Calculated properties

dissociation of cyclo[C(CH$_{2}$CH$_{3}$)(SiCl$_{2}$)CHCHCHCH]* into cyclo[C(CH$_{2}$CH$_{3}$)(SiCl)CHCHCHCH]* and Cl* on the Ru/Si-terminated (110) slab of CsCl-type RuSi
functional: harmonic transition-state theory on optB88-vdW//rev-vdW-DF2
remark: the same calculation in rev-vdW-DF2 missed its lab check on barriers
log10 of the forward rate coefficient in s⁻¹ at 200 °C: 6.0
log10 of the forward rate coefficient in s⁻¹ at 300 °C: 7.2
log10 of the forward rate coefficient in s⁻¹ at 400 °C: 8.0
log10 of the reverse rate constant in s⁻¹ at 300 °C, per site at unit coverages: 9.7

cubic GaP, gallium–phosphorus divacancy (V$_{Ga}$–V$_{P}$), charge +2, spin 1, about Cs symmetry, nucleus: P with 3 Ga at 2.35 to 2.36 Å, 3.67 Å from the atom with the most spin, mean of 2 alike
functional: HSE06
N↑ − N↓ in the atom's Voronoi cell: 0.417 electrons
s-orbital spin population in the atom's PAW sphere: 0.028 electrons
p-orbital spin population in the atom's PAW sphere: 0.222 electrons

HfO$_{2}$, tetragonal, S.G. P42/nmc, stress-free
functional: r2SCAN
remark: the same calculation in r2SCAN+rVV10 missed its lab check; functionals disagree widely
mean static k value at fixed strain: 122.1
ε$_{min}$^S (static, smallest principal value): 16.7
intermediate principal static dielectric constant at constant strain: 169.6
highest principal static relative permittivity at constant strain: 180.0

Al atom adsorbed on Al–Li-terminated L12-Al$_{3}$Li(111), top atoms shifted to the lowest form found in the cut's own cell
functional: PBEsol
remark: not checked against measurements; its lowest form is Al on Li's site plus Li adatom; this form of the face wouldn't be stable in equilibrium
effective formation energy at 300 °C relative to the stoichiometric bulk crystal: 0.37 eV

Al(C2H5)Cl2···Zn(C2H5)Cl product complex formed by gas-phase ligand exchange between AlCl3 and Zn(C2H5)2, 2S+1 = 1
functional: PW6B95-D3(BJ)//ωB97X-D3(BJ)
remark: not checked against measurements
H$_{rel}$ (298 K, separated reactants as zero): -140.4 kJ/mol

clean Cu(111), reaction benzotriazole → C6H5N3* (with its ring open), 0.88 nm² cell, gas at 10 Pa
functional: transition-state theory on r²SCAN+rVV10
remark: this method missed its lab check on sticking probabilities; with estimated vibrations
log10 of the forward prefactor in s⁻¹ at 250 °C, with the adsorbed state as the initial state: 13.1
log10 of the rate constant from the adsorbed state in s⁻¹ at 250 °C: 3.9

gaseous SiEtCl, name: chloro(ethyl)silicon
functional: r²SCAN-D4//ωB97X-D3(BJ)
remark: this method's mean absolute error is over its lab check's limit
EA_ad: 1.08 eV

isolated neutral Mg–La atom pair, lowest electronic state found
functional: scalar-relativistic r²SCAN
E$_{HOMO}$ at R = 2 Å: -2.92 eV
E$_{HOMO}$ at R = 2.2 Å: -2.63 eV
E$_{HOMO}$ at R = 2.4 Å: -3.01 eV
E$_{HOMO}$ at R = 2.6 Å: -3.06 eV
E$_{HOMO}$ at R = 2.8 Å: -3.14 eV

H-free amorphous silicon oxycarbide with 9 at.% C (Si$_{42}$C$_{10}$O$_{64}$ model), reaction Si-O + HCl → Si-Cl + H-O of one molecule with one Si-O bond, at one 1.68 Å bond picked for a low product, with the attacked Si bonded to 3 O and 1 C, and the leaving O to 2 Si at an angle of 125° to the bond
functional: r²SCAN+rVV10
remark: this method missed its lab check on reaction energies; the glass is a bond-switching model
overall reaction energy from the free gas molecule and guest-free glass to the product (negative if downhill): -1.05 eV

the reaction Ir(cyclo[CCH2CH2CHCHCH2CH2CH])* → Ir* + cyclo[CCH2CH2CHCHCH2CH2CH]* on Ir(111)
functional: RPBE//rev-vdW-DF2
remark: this method puts whole depositions too far uphill
reaction energy at infinite separation of the adsorbed species: 1.54 eV

Si(111), with one H on each top Si atom, F atom (in F2N; bonded to N; one of 2 alike) of reacted NF3 (split into F2N (on Si) and F (on Si)), coverage 0.87 per nm²
functional: r²SCAN on r²SCAN+rVV10 geometries
remark: other products may be lower; less sure, as electrons probably drifted into a level that the hole pulls down
Bader charge on core-ionised F, counting the hole's positive charge: 0.16 e
adsorbate's uptake of Bader electrons in response to core ionisation (overstates the charge transfer): 0.33

an isolated pair of neutral Zn and In atoms, lowest electronic state found, relative to the separate atoms
functional: scalar-relativistic r²SCAN
remark: not checked against measurements
interaction potential at an internuclear distance of 0.7 Å: 679.4 eV
interaction potential at an internuclear distance of 0.8 Å: 418.4 eV
interaction potential at an internuclear distance of 0.9 Å: 265.0 eV
interaction potential at an internuclear distance of 1 Å: 168.2 eV
interaction potential at an internuclear distance of 1.1 Å: 105.2 eV
interaction potential at an internuclear distance of 1.2 Å: 66.41 eV

β-Ga$_{2}$O$_{3}$, interstitial C atom (C$_{i}$), charge +3, spin 1/2, about Cs symmetry, nucleus: Ga with 6 O at 1.92 to 2.10 Å, 4.59 Å from the atom with the most spin
functional: PBEsol on HSE06 geometries
remark: this charge is never the stable one
⁶⁹Ga nuclear quadrupole coupling eQV_zz/h: 14.0 MHz
N↑ − N↓ in the atom's Voronoi cell: 0.003 electrons

alpha-TeO$_{2}$, In substituting for Te (In$_{Te}$)
functional: r2SCAN
shortest In–O bond length, q = -1: 2.07 Å
distance of the In atom from the lattice site, charge -1: 0.02 Å
shortest In–O bond length, q = -3: 2.06 Å
distance of the In atom from the lattice site, charge -3: 0.16 Å

Chevrel-phase AgMo$_{6}$S$_{8}$, r2SCAN structure
functional: r²SCAN+SOC + Boltzmann transport with a constant mean free path
remark: the same calculation in r2SCAN missed its lab check
295 K Hall concentration (unsigned, from the mean Hall coefficient): 8.09 ×10²² cm⁻³
μ$_{H}$(295 K) per nm of mean free path: 0.213 cm²/(V s)

near-interfacial nitrogen vacancy in the Al$_{2}$O$_{3}$/GaN(0001) system, 1.5 Å into the GaN from interface 1, the Ga face, (0001), of GaN against Al2O3, at a site bonded to 4 Ga
functional: HSE06
remark: one site in one model
total spin moment in charge state -2: 1 Bohr magnetons
minimum Ga–Ga distance across the vacancy (q = -2): 2.65 Å
maximum on-site spin moment from Hirshfeld partitioning, on Ga, charge state -2: 0.15 Bohr magnetons

NH* dissociation to H* and N* on the Mo(321) surface
functional: harmonic transition-state theory on rev-vdW-DF2
remark: this method missed its lab check on barriers
log10 of the forward rate coefficient in s⁻¹ at 200 °C: 4.3
log10 of the forward rate coefficient in s⁻¹ at 300 °C: 5.8
log10 of the forward rate coefficient in s⁻¹ at 400 °C: 6.9
log10 of the reverse rate constant in s⁻¹ at 300 °C, per site at unit coverages: 2.6

substitutional Al at the Mo site 4.1 Å below the Si-terminated Mo$_{3}$Si(110) surface
functional: RPBE on rescaled rev-vdW-DF2 geometries
remark: the same calculation in rev-vdW-DF2 missed its lab check on pure metals
substitutional energy of Al at the Mo site (μ_Al and μ_Mo from the pure solids): 0.71 eV

on Ru(0001), the step Ru(cyclo-CH$_{2}$CHCHCHCHCH)(a) → Ru(a) + cyclo-CH$_{2}$CHCHCHCHCH(a)
functional: r²SCAN+rVV10//rev-vdW-DF2
remark: the same calculation in rev-vdW-DF2 missed its lab check; the path may rise further; only an estimate, as no saddle converged
activation energy (E$_{a}$) relative to the adsorbed reactant state: 0.82 eV

aqueous half-reaction [MoO2F2(OH)]⁻ + H2O + e⁻ ⇌ [MoOF2(OH)3]²⁻
functional: ωB97M-V/SMD//B3LYP-D4 with no outer waters and a literature proton hydration energy
remark: this method missed its lab check; the method's mean absolute error on like measurements is 0.49 V
standard reduction potential on the SHE scale: -0.47 V

the gas-phase reaction Fe(PF3)5 → Fe(PF3)4 + PF3
functional: a collision-limit estimate on r²SCAN-D4//PBE0-D3(BJ)
remark: not checked against measurements
common logarithm of an upper bound on the high-pressure-limit rate constant in s⁻¹ at 200 °C: 0.3
common logarithm of an upper bound on the high-pressure-limit rate constant in s⁻¹ at 300 °C: 3.9
common logarithm of an upper bound on the high-pressure-limit rate constant in s⁻¹ at 400 °C: 6.4

the reaction CHCCHCHCHC* → CHCCH* + CHCHC* on Si-terminated IrSi(011) (axes b < a < c)
functional: RPBE//rev-vdW-DF2
remark: not checked against measurements
reaction energy at infinite separation of the adsorbed species: 0.34 eV

clean W(110), reaction Mo(PhEt)2 → C16H19Mo* + H* (by C-H scission; Mo(PhEt)2 = bis(ethylbenzene)molybdenum) at a full inhibitor layer of bis(dimethylamino)dimethylsilane (bound by SiMe2(NMe2)2 → SiC4H12N* + C2H6N*; 1.3 per nm²), less one molecule per cell,, 1.48 nm² cell, gas at 10 Pa
functional: transition-state theory on r²SCAN+rVV10
remark: not checked against measurements; crowded by its periodic images; with estimated vibrations
Arrhenius activation energy at 250 °C, relative to the adsorbed state: 0.47 eV
log10 of the forward prefactor in s⁻¹ at 250 °C, with the adsorbed state as the initial state: 13.1
log10 of the rate constant from the adsorbed state in s⁻¹ at 250 °C: 8.6

wurtzite AlN, P substituting for N (P$_{N}$), charge +3, spin 1/2, about C1 symmetry, nucleus: Al with 4 N at 1.87 to 1.91 Å, 4.97 Å from the atom with the most spin
functional: HSE06
remark: a lower, rearranged state exists
quadrupole coupling constant C$_{Q}$(²⁷Al): -3.66 MHz
quadrupole asymmetry parameter: 0.82
N↑ − N↓ in the atom's Voronoi cell: 0.007 electrons
s-orbital spin population in the atom's PAW sphere: 0.001 electrons
p-orbital spin population in the atom's PAW sphere: 0.004 electrons
atomic d spin population ρ$_{d}$ (PAW sphere): 0.002 electrons